Zr<sub>3</sub>GeN (Cmcm), oxygen incorporated on the nitrogen sublattice (O<sub>N</sub>), 1 in 6 / LDA / near-Fermi-level density of states (DOS, window half-width ≈ 0.4 eV) 0.472 states/eV per atom
TiPd<sub>2</sub>Zn<sub>3</sub> (P4mm) / r2SCAN / near-Fermi-level density of states (DOS, window half-width ≈ 0.4 eV) 0.472 states/eV per atom / spin polarisation of the electronic states near the Fermi level 5.86 % / max. atomic spin moment m<sub>s</sub> 0.525 μ_B
ScHfPtPd (F-43m), neutral missing palladium atom (V<sub>Pd</sub>), 32-atom cell / optB86b-vdW / near-Fermi-level density of states (DOS, window half-width ≈ 0.4 eV) 0.870 states/eV per atom
Y5Ni2Sn (Fmmm), neutral Sn vacancy, 32-atom cell / HSE06 / near-Fermi-level density of states (DOS, window half-width ≈ 0.4 eV) 0.794 states/eV per atom
Ni<sub>12</sub>P<sub>5</sub> (P-1), neutral native phosphorus interstitial (P<sub>i</sub>), 34-atom cell / r2SCAN / near-Fermi-level density of states (DOS, window half-width ≈ 0.4 eV) 0.516 states/eV per atom
Ba2Zn2Al (C2/m), Li substituting for Zn (9-fold site), 1 in 12 / BEEF-vdW / near-Fermi-level density of states (DOS, window half-width ≈ 0.4 eV) 0.791 states/eV per atom
MgCu<sub>2</sub> (P6<sub>3</sub>/mmc), neutral missing magnesium atom (V<sub>Mg</sub>), 36-atom cell / PBEsol / near-Fermi-level density of states (DOS, window half-width ≈ 0.4 eV) 0.380 states/eV per atom
La<sub>2</sub>MnPd<sub>3</sub>Sb<sub>4</sub> (C222), indium incorporated on the antimony sublattice (In<sub>Sb</sub>) (site 2 of 3), 1 in 12 / PBEsol (remark: not the ground state) / near-Fermi-level density of states (DOS, window half-width ≈ 0.4 eV) 0.557 states/eV per atom / spin polarisation of the electronic states near the Fermi level -29.40 % / net spin magnetization integrated over the cell 11.62 μ_B / max. atomic spin moment m<sub>s</sub> 3.579 μ_B
Mg<sub>4</sub>IrCu (I422), lead incorporated on the magnesium sublattice (Pb<sub>Mg</sub>), 1 in 32 / HSE06 / near-Fermi-level density of states (DOS, window half-width ≈ 0.4 eV) 0.234 states/eV per atom
V4AlSe8 (F-43m), neutral B interstitial, 26-atom cell / r2SCAN (remark: doubtful: the cells may be in different spin or electronic states, so their differences needn't come from the stated change) / near-Fermi-level density of states (DOS, window half-width ≈ 0.4 eV) 0.264 states/eV per atom / spin polarisation of the electronic states near the Fermi level 35.14 % / net spin magnetization integrated over the cell 5 μ_B
InBi (P4/nmm), phosphorus incorporated on the bismuth sublattice (P<sub>Bi</sub>), 6.25% P / PBEsol / near-Fermi-level density of states (DOS, window half-width ≈ 0.4 eV) 0.354 states/eV per atom
Ta<sub>2</sub>W<sub>3</sub>S<sub>5</sub>Se<sub>5</sub> (Cm), neutral native tungsten interstitial (W<sub>i</sub>), 30-atom cell / r2SCAN+D3(BJ) / near-Fermi-level density of states (DOS, window half-width ≈ 0.4 eV) 0.246 states/eV per atom
alpha-MoB<sub>2</sub> (P6/mmm), niobium incorporated on the molybdenum sublattice (Nb<sub>Mo</sub>), 25% Nb / PBEsol / near-Fermi-level density of states (DOS, window half-width ≈ 0.4 eV) 0.436 states/eV per atom
SnSi4CGe4 (I-4m2), neutral Si-on-C antisite, 50-atom cell / vdW-DF2 / near-Fermi-level density of states (DOS, window half-width ≈ 0.4 eV) 0.153 states/eV per atom
Ta<sub>4</sub>W<sub>3</sub> (R-3m) / optB86b-vdW / near-Fermi-level density of states (DOS, window half-width ≈ 0.4 eV) 0.837 states/eV per atom
LaCu<sub>4</sub>Ga<sub>6</sub> (P-6m2), silicon incorporated on the gallium sublattice (Si<sub>Ga</sub>) (12-fold site), 1 in 18 / optB88-vdW / near-Fermi-level density of states (DOS, window half-width ≈ 0.4 eV) 0.323 states/eV per atom
CdSnAsSb (Cm) / r2SCAN / near-Fermi-level density of states (DOS, window half-width ≈ 0.4 eV) 0.072 states/eV per atom / VRH shear modulus G 19.52 GPa / modulus of elasticity (Hill average) 51.08 GPa / Poisson's ratio (Voigt–Reuss–Hill average) 0.309 / longitudinal wave speed c<sub>L</sub> in a polycrystal 3.546 km/s / speed of sound (shear waves, polycrystal) 1.865 km/s
La<sub>5</sub>Si<sub>3</sub>O (P6<sub>3</sub>/mcm) / vdW-DF-cx / near-Fermi-level density of states (DOS, window half-width ≈ 0.4 eV) 0.669 states/eV per atom
Zr<sub>2</sub>Ti<sub>3</sub>C<sub>5</sub> (R-3m) / r2SCAN+SOC / near-Fermi-level density of states (DOS, window half-width ≈ 0.4 eV) 0.143 states/eV per atom
VMo<sub>3</sub>Ga<sub>2</sub>C<sub>2</sub> (P3m1) / PBEsol / near-Fermi-level density of states (DOS, window half-width ≈ 0.4 eV) 0.603 states/eV per atom
HfSnS<sub>2</sub> (R-3m), neutral missing hafnium atom (V<sub>Hf</sub>), 36-atom cell / AM05 / near-Fermi-level density of states (DOS, window half-width ≈ 0.4 eV) 0.334 states/eV per atom
A15 Nb<sub>3</sub>In, mercury incorporated on the indium sublattice (Hg<sub>In</sub>), 1 in 8 / OFR2 / near-Fermi-level density of states (DOS, window half-width ≈ 0.4 eV) 1.282 states/eV per atom
Ti<sub>3</sub>RuPd<sub>4</sub> (P4/mmm), neutral titanium on the ruthenium site (Ti<sub>Ru</sub>), 32-atom cell / PBEsol / near-Fermi-level density of states (DOS, window half-width ≈ 0.4 eV) 0.712 states/eV per atom
WSnS<sub>2</sub>Se<sub>2</sub>, tellurium incorporated on the selenium sublattice (Te<sub>Se</sub>) (2-fold site) in a sheet, 25% Te / r2SCAN+SOC / near-Fermi-level density of states (DOS, window half-width ≈ 0.4 eV) 0.380 states/eV per atom
CaAl<sub>3</sub>Ge (P1), strontium incorporated on the calcium sublattice (Sr<sub>Ca</sub>), 1 in 5 / HSE06 / near-Fermi-level density of states (DOS, window half-width ≈ 0.4 eV) 0.344 states/eV per atom
ZnGaSnSb<sub>3</sub> (Imm2), neutral missing antimony atom (V<sub>Sb</sub>) (next to 2 Sn and 2 Zn), 30-atom cell / r2SCAN+SOC / near-Fermi-level density of states (DOS, window half-width ≈ 0.4 eV) 0.172 states/eV per atom
VNi2Al (P4/mmm) / AM05 / near-Fermi-level density of states (DOS, window half-width ≈ 0.4 eV) 0.899 states/eV per atom
CaZn<sub>3</sub>Ga (I4mm), indium incorporated on the gallium sublattice (In<sub>Ga</sub>), 1 in 5 / r2SCAN / near-Fermi-level density of states (DOS, window half-width ≈ 0.4 eV) 0.381 states/eV per atom
Nb6O (C2/m), F substituting for O, 1 in 4 / r2SCAN / near-Fermi-level density of states (DOS, window half-width ≈ 0.4 eV) 0.667 states/eV per atom
La3Cu (Pnma), Sr substituting for La (15-fold site), 1 in 24 / WC / near-Fermi-level density of states (DOS, window half-width ≈ 0.4 eV) 1.338 states/eV per atom
Zr5Ge3O (P-31m), Pb substituting for Zr (8-fold site), 1 in 30 / SCAN / near-Fermi-level density of states (DOS, window half-width ≈ 0.4 eV) 0.455 states/eV per atom
Sr<sub>2</sub>Rh<sub>3</sub>PtGa<sub>4</sub> (P-4m2) / HSE06 / near-Fermi-level density of states (DOS, window half-width ≈ 0.4 eV) 0.323 states/eV per atom